DFT results

Q: What does DFT (PBEsol) give for an Au-on-Cd substitution (AuCd) in CdPtF6 (R-3, no. 148) (1 out of 4)?
A: The net μ_spin per cell is 1 Bohr magnetons and the largest on-site spin moment is 0.437 Bohr magnetons.

Task: estimate the r2SCAN meta-GGA result for a neutral Si vacancy defect (VSi) (4-fold site) in GeSi2N4 (Imma, no. 74) (56-atom host supercell).
Answer: net μ_spin per cell 3.929 Bohr magnetons and largest on-site spin moment 0.505 Bohr magnetons

Task: estimate the RPBE result for a neutral Zn vacancy in Zn2Ga3AlO8 (R-3m) (28-atom cell).
Answer: net μ_spin per cell 2 Bohr magnetons and largest on-site spin moment 0.492 Bohr magnetons

Task: estimate the r2SCAN meta-GGA result for a neutral Si vacancy defect (VSi) (site 2 of 2) in ordered Hf0.5Zr0.5SiO4 (Pm, no. 6) (24-atom host supercell).
Answer: net μ_spin per cell 4 Bohr magnetons and largest on-site spin moment 1.214 Bohr magnetons

Task: estimate the PBE+D3(BJ) result for a Br-on-Te substitution (BrTe) in Bi2TeI (R-3m, no. 166) (12.5% Br substitution) (remark: doubtful: the moment doesn't fit the electron count, so bands are partly filled on this k-mesh).
Answer: net μ_spin per cell 0.553 Bohr magnetons and largest on-site spin moment 0.045 Bohr magnetons

Q: What does DFT (PBEsol) give for a Ga-on-Pt substitution (GaPt) in vacancy-ordered double perovskite Cs2PtI6 (1 out of 4) (remark: doubtful)?
A: The net μ_spin per cell is 0.404 Bohr magnetons and the largest on-site spin moment is 0.023 Bohr magnetons.

Task: estimate the WC result for a Cd-on-Sc substitution (CdSc) (site 1 of 2) in ordered Sc0.5In0.25Al0.25N (I-4m2, no. 119) (1 out of 8) (remark: doubtful).
Answer: net μ_spin per cell 0.367 Bohr magnetons and largest on-site spin moment 0.028 Bohr magnetons

Q: What does DFT (PBE) give for a neutral Br vacancy in a sheet of Ge2PBr (under +2% of biaxial strain in its plane, 32-atom cell) (remark: doubtful: the moment doesn't fit the electron count, so bands are partly filled on this k-mesh)?
A: The net μ_spin per cell is 0.564 Bohr magnetons and the largest on-site spin moment is 0.197 Bohr magnetons.

Q: What does TASK give for a Cl-on-Se substitution (ClSe) in GeSe2 (I-42d, no. 122) (1 out of 16)?
A: The net μ_spin per cell is 1 Bohr magnetons and the largest on-site spin moment is 0.107 Bohr magnetons.

Task: estimate the DFT (PBE) result for substitutional zinc on the boron site in zinc-blende boron nitride (6.25% Zn-doped) (remark: doubtful).
Answer: net μ_spin per cell 0.431 Bohr magnetons and largest on-site spin moment 0.037 Bohr magnetons

Q: What does DFT (PBEsol) give for a neutral P vacancy defect (VP) in cristobalite-type BPO4 (I-4, no. 82) (30-atom host supercell)?
A: The net μ_spin per cell is 1 Bohr magnetons and the largest on-site spin moment is 0.156 Bohr magnetons.

Q: What does DFT-LDA give for a Hg-on-Al substitution (HgAl) (next to 1 As and 3 P) in ordered AlP0.75As0.25 (Amm2, no. 38) (1 out of 16) (remark: doubtful)?
A: The net μ_spin per cell is 0.003 Bohr magnetons and the largest on-site spin moment is 0.000 Bohr magnetons.

Q: What does DFT-LDA give for Zr substituting for Ta in AlTaO4 (P2/c) (1 in 4) (remark: doubtful: the moment doesn't fit the electron count, so bands are partly filled on this k-mesh)?
A: The net μ_spin per cell is 0.721 Bohr magnetons and the largest on-site spin moment is 0.088 Bohr magnetons.

Q: What does PBEsol+D3 give for a neutral Ga vacancy defect (VGa) in AlGa2N3 (Imm2, no. 44) (30-atom host supercell)?
A: The net μ_spin per cell is 3 Bohr magnetons and the largest on-site spin moment is 0.639 Bohr magnetons.

Q: What does optB86b-vdW give for a Pd-on-Cu substitution (PdCu) in CuAgGa2Se4 (I-4, no. 82) (1 out of 4)?
A: The net μ_spin per cell is 0.997 Bohr magnetons and the largest on-site spin moment is 0.415 Bohr magnetons.

Q: What does DFT-LDA give for a neutral Ge vacancy defect (VGe) in ordered Ge0.5Si0.5O2 (Cmmm, no. 65) (+1.6% biaxial strain in the (001) plane ({001} in the parent tetragonal cell), 24-atom supercell) (remark: doubtful: the moment doesn't fit the electron count, so bands are partly filled on this k-mesh)?
A: The net μ_spin per cell is 3.029 Bohr magnetons and the largest on-site spin moment is 0.568 Bohr magnetons.